Calculated properties

Task: estimate the PBEsol ΔSCF on r²SCAN+rVV10 geometries result for an F atom (bonded to W, and to 2 Mo of the surface; one of 2 alike) of intact adsorbed WF6 on adsorbate-free Mo (110) facet (coverage 0.89 per nm²) (remark: its lab check passed, but had no case like this; partly dissociated, with a bond stretched by over 18%; at best metastable, as a reacted form is lower).
Answer: F 1s BE (vs. E_F, one-point calibration to experiment) 684.26 eV

Task: estimate the PBEsol ΔSCF on r²SCAN+rVV10 geometries result for an F atom (in C4F4; bonded to C, and to Zr of the surface) of reacted hexafluorobutadiene (split into C4F4 (on O and Zr) and 2 × F (on Zr)) on bare monoclinic-phase ZrO2 (-111) substrate (coverage 0.75 per nm²) (remark: its lab check passed, but had no case like this; other products may be lower).
Answer: F 1s core ionization energy (relative to the vacuum level of the surface with no adsorbate, calibrated using one experimental peak) 691.56 eV

Task: estimate the PBEsol ΔSCF on r²SCAN+rVV10 geometries result for an F atom (bonded to Si of the surface) of reacted HF (split into F (on Si) and H (on N)) on clean β-Si3N4(10-10) surface (coverage 0.76 per nm²) (remark: its lab check passed, but had no case like this; other products may be lower).
Answer: F 1s core ionization energy (relative to the vacuum level of the surface with no adsorbate, calibrated using one experimental peak) 692.09 eV

Task: estimate the r²SCAN ΔSCF on r²SCAN+rVV10 geometries result for an F atom (bonded to C; F-C 1.35 Å; one of 3 alike) of intact adsorbed hexafluoroacetylacetone (enol) on bare Ru(0001) (coverage 0.99 per nm²) (remark: its lab check passed, but had no case like this).
Answer: F 1s BE (vs. E_F, one-point calibration to experiment) 687.16 eV

Q: What does PBEsol ΔSCF on r²SCAN+rVV10 geometries give for an F atom (in C2F3O2; bonded to C; accepting an H bond from O; one of 3 alike) of the adsorbed product of the step OH* + CF3COOH → O2CCF3* + H2O on hydroxyl-terminated α-Al2O3(0001) at a bridging OH coverage of 15.3 nm⁻² (coverage 0.73 per nm²) (remark: its lab check passed, but had no case like this; the product may have lower forms)?
A: The F 1s core ionization energy (relative to the vacuum level of the surface with no adsorbate, calibrated using one experimental peak) is 692.47 eV.

Task: estimate the RPBE ΔSCF on r²SCAN+rVV10 geometries result for an F atom (in F4Mo; bonded to Mo) of reacted MoF6 (split into F4Mo (on W) and 2 × F (on W)) on adsorbate-free W (110) facet (coverage 0.88 per nm²) (remark: its lab check passed, but had no case like this; other products may be lower).
Answer: F 1s BE (vs. E_F, one-point calibration to experiment) 683.67 eV

Q: What does r²SCAN ΔSCF on r²SCAN+rVV10 geometries give for an F atom (bonded to Ti, and to Al of the surface; one of 2 alike) of intact adsorbed TiF4 on clean RuAl(110) slab (coverage 1.00 per nm²) (remark: its lab check passed, but had no case like this)?
A: The F 1s BE (vs. E_F, one-point calibration to experiment) is 684.62 eV.

Q: What does RPBE ΔSCF on r²SCAN+rVV10 geometries give for an F atom (in F3S; bonded to S; F-S 1.59 Å; one of 2 alike) of reacted SF6 (split into F3S (on Si) and 3 × F (on Ti)) on bare C54-TiSi2(001) (coverage 0.64 per nm²) (remark: its lab check passed, but had no case like this; the thin slab distorts; the surface is metastable, as it has a lower form; other products may be lower)?
A: The F 1s BE (vs. E_F, one-point calibration to experiment) is 686.24 eV.

Q: What does r²SCAN ΔSCF on r²SCAN+rVV10 geometries give for an F atom (in F5Mo; bonded to Mo, and to Ni of the surface) of reacted MoF6 (split into F4Mo (on Ni and Si) and 2 × F (on Si)) on clean NiSi(010) slab (Miller indices referred to the Pnma cell with b shortest) (coverage 0.89 per nm²) (remark: its lab check passed, but had no case like this; the thin slab distorts; the surface is metastable, as it has a lower form; other products may be lower)?
A: The F 1s BE (vs. E_F, one-point calibration to experiment) is 683.94 eV.

Q: What does PBEsol ΔSCF on HSE06 geometries give for an added F atom (bonded to 1 Ga at 1.88 Å and 1 In at 2.27 Å with an angle of 128°; 2.6 Å into the amorphous InGaZnO4 from the interface) at an O vacancy with added F (charge +1; 2.6 Å into the amorphous InGaZnO4 from the interface) in a stack of a-HfO2 on a-InGaZnO4 (remark: atoms' shifts narrowly missed their lab check; one small model of the interface; includes a wider rearrangement of the stack)?
A: The F 1s core-level binding energy referenced to the a-InGaZnO4 VBM (calibrated against one experimental line) is 683.98 eV.

Task: estimate the HSE06 ΔSCF on r²SCAN+rVV10 geometries result for an F atom (bonded to Si of the surface) of reacted atomic F (bonded to the surface, from which CH3 came loose) on am-SiO2 with a surface concentration of 4.1 Si-CH3 moieties per nm² (coverage 0.69 per nm²) (remark: its lab check passed, but had no case like this; one small patch, and a learned potential made the glass; other products may be lower).
Answer: F 1s core ionization energy (relative to the vacuum level of the surface with no adsorbate, calibrated using one experimental peak) 691.84 eV

Q: What does PBEsol ΔSCF on r²SCAN+rVV10 geometries give for an F atom (in F5W; bonded to W) of the adsorbed product of the step N-H* + WF6 → N-WF5* + HF on AlN(10-10), with one NH2 on each top Al and one H on each top N (coverage 1.08 per nm²) (remark: its lab check passed, but had no case like this; the product may have lower forms)?
A: The F 1s core ionization energy (relative to the vacuum level of the surface with no adsorbate, calibrated using one experimental peak) is 687.35 eV.

Q: What does r²SCAN ΔSCF on r²SCAN+rVV10 geometries give for an F atom (bonded to 2 Zn of the surface) of reacted ClF3 (split into ClF2 (on In and O) and F (on Zn)) on pristine am-InGaZnO4 surface (coverage 0.86 per nm²) (remark: its lab check passed, but had no case like this; one small patch, and a learned potential made the glass; other products may be lower)?
A: The F 1s core ionization energy (relative to the vacuum level of the surface with no adsorbate, calibrated using one experimental peak) is 689.81 eV.

Q: What does RPBE ΔSCF on r²SCAN+rVV10 geometries give for an F atom (bonded to Ir of the surface; one of 3 alike) of reacted ClF3 (split into Cl (on Ir) and 3 × F (on Ir)) on Ir(111), with a quarter layer of O in fcc hollows (2×2) (coverage 0.98 per nm²) (remark: its lab check passed, but had no case like this; other products may be lower)?
A: The F 1s BE (vs. E_F, one-point calibration to experiment) is 681.97 eV.

Task: estimate the HSE06 ΔSCF on r²SCAN+rVV10 geometries result for an F atom (bonded to Si, and to Mg of the surface; one of 4 alike) of intact adsorbed SiF4 on clean MgO(100) slab (coverage 0.71 per nm²) (remark: its lab check passed, but had no case like this).
Answer: F 1s core ionization energy (relative to the vacuum level of the surface with no adsorbate, calibrated using one experimental peak) 691.10 eV

Q: What does PBEsol ΔSCF on r²SCAN+rVV10 geometries give for an F atom (bonded to 2 Si of the surface) of reacted NF3 (split into N (on Si) and 3 × F (on Si)) on Si(100)-(2×1) with one OH and one H coadsorbed on each dimer in a non-alternating arrangement along the row (coverage 0.85 per nm²) (remark: other products may be lower)?
A: The F 1s core ionization energy (relative to the vacuum level of the surface with no adsorbate, calibrated using one experimental peak) is 691.65 eV.